With DFT (PBEsol), we obtain for a neutral In-on-Sc antisite in ScCo2In in P4/mmm (32-atom cell) a N(E) within ~0.4 eV of E_F of 0.557 states/eV per atom.

With HSE06 hybrid DFT, we obtain for the (101) face of HfZr4C4 in I4/m (11.8 Å slab) a workfunction of 2.86 eV.

With PBEsol+D3, we obtain for AgSn4Se5 in I4/m a N(E) within ~0.2 eV of E_F of 0.348 states/eV per atom.

With r2SCAN+rVV10, we obtain for SnPbGeBr6 in P312 a formation energy from the elements of -0.98 eV atom⁻¹.

With vdW-DF, we obtain for CsKIn2F6 in R3 a bulk modulus K of 30 GPa.

With DFT (PBEsol), we obtain for YPo in Fm-3m a N(E) within ~0.4 eV of E_F of 0.687 states/eV per atom.

Calculations on a two-dimensional (2D) nanosheet of CoPtSe4 in P2/m (1-layer slab) with r2SCAN+rVV10 yield a N(E) within ~0.2 eV of E_F of 0.629 states/eV per atom.

Calculations on rocksalt GdBi with DFT (PBEsol) yield a max. atomic spin moment m_s of 6.777 μ_B.

Calculations on a Sn_Cu center in CuC2N3 in Cmcm (substituted fraction x = 1/6) with DFT-LDA (remark: doubtful: it includes the strain energy of another functional's geometry) yield an energy of substitution of 1.16 eV.

With PET-OMat-S (machine-learned potential), we obtain for BeHg3S2Te2 in Cm a volume per atom of 28.1 Å^3/atom.

With r2SCAN meta-GGA, we obtain for Sn5CdSe6 in C2/m a formation energy from the elements of -0.44 eV atom⁻¹.

Calculations on SrMg2Ti2O7 in Cm with DFT (PBEsol) yield a volume per atom of 11.3 Å^3/atom.

With r2SCAN+SOC, we obtain for a Zn_Al center in Ti3Cu4Al in Pmm2 (substituted fraction x = 1/4) (remark: doubtful: it includes the strain energy of another functional's geometry) an energy of substitution of 0.79 eV.

Calculations on a Zn_Ni center (site 1 of 3) in MgNi2O4 in C2/m (substituted fraction x = 1/8) with r2SCAN meta-GGA yield a degree of spin polarisation around E_F of 93.37 %, a total magnetic moment per cell of 6 μ_B and a max. atomic spin moment m_s of 0.886 μ_B.

With r2SCAN meta-GGA, we obtain for Ta3Pd in Pm-3n a volume per atom of 17.3 Å^3/atom.

With r2SCAN+rVV10, we obtain for the (110) face of Nb4VMn5 in P4/mmm (6.3 Å slab) (remark: doubtful) a net magnetization of 0.65 Bohr magnetons per atom.

With rVV10, we obtain for a two-dimensional (2D) nanosheet of PdZrMoSe6 in Cm (layer count 2) (remark: doubtful) a workfunction of 5.57 eV.

Calculations on Fe2Ge in I4/mmm with MACE-MPA-0 (machine-learned potential) yield a C44 of 92.83 GPa, a ν_VRH of 0.343, a polycrystalline P-wave velocity of 5.311 km/s, a polycrystalline transverse sound velocity of 2.596 km/s and a Θ_D (elastic) of 374.5 K.

Calculations on Ti8Mo4Ni3Rh in Pm-3m with PET-OMat-S (machine-learned potential) yield a volume per atom of 14.7 Å^3/atom.

With MACE-MPA-0 (machine-learned potential), we obtain for a La_Ba center (14-fold site) in Ba5P4 in Cmce (substituted fraction x = 1/20) an energy of substitution of -0.20 eV.

Calculations on Pt2NiGe4 in R-3m with r2SCAN+rVV10 yield a N(E) within ~0.4 eV of E_F of 0.346 states/eV per atom.

Calculations on RbMgBi in P4/nmm with DFT (PBEsol) yield a volume per atom of 35.1 Å^3/atom.

Calculations on AgPb2ClBr4 in C2/m with PBEsol+D3(BJ) (remark: doubtful: it includes the strain energy of another functional's geometry) yield a formation energy from the elements of -1.01 eV atom⁻¹.

Calculations on 1T'-TaTe2 in C2/m with r2SCAN+D3(BJ)-ATM+SOC yield a N(E) within ~0.4 eV of E_F of 0.371 states/eV per atom.

With GFN1-xTB (tight binding), we obtain for W3S5Te in Cm (remark: doubtful: it relaxed to a cell whose proportions differ from the given one's by over 8%) a volume per atom of 17.5 Å^3/atom.

Calculations on a Va_Ga^{0} center (site 5 of 5) in Ga5Al2As6Sb in R3m (42-atom supercell, elemental reference states) with MACE-MPA-0 (machine-learned potential) yield an energy of formation of 2.51 eV.

Calculations on a Va_Ni^{0} center (site 1 of 2) in NbNi2 in P6_3/mmc (periodic cell with 36 atoms) with r2SCAN meta-GGA yield a N(E) within ~0.4 eV of E_F of 1.257 states/eV per atom.

With HSE06 hybrid DFT, we obtain for Li4AgCu in Amm2 (remark: doubtful: the cell and its end members may not have kept one structure) a ΔH_mix relative to Ag5Cu (Amm2) and Li5Cu (Amm2) of -95.01 meV atom⁻¹.

Calculations on the (100) face of LaNiGe3 in I4mm (8.7 Å slab) with DFT (PBEsol) yield a workfunction of 3.83 eV.

With HISS, we obtain for the (11-20) face of MgCdZnSe3 in P3m1 (8.3 Å slab) (remark: doubtful: it includes the strain energy of another functional's geometry) a γ_surf of 0.39 J m⁻².

Calculations on a C_N center (site 1 of 4) in ordered Ta0.375Nb0.625N in P-6m2 (12.5% C-doped) with HSE06 hybrid DFT yield a N(E) within ~0.4 eV of E_F of 0.172 states/eV per atom.

Calculations on a Ge_Ti^{0} center (site 1 of 2) in Ti3NbGe8 in C222 (periodic cell with 24 atoms) with rev-vdW-DF2 yield a N(E) within ~0.4 eV of E_F of 0.391 states/eV per atom.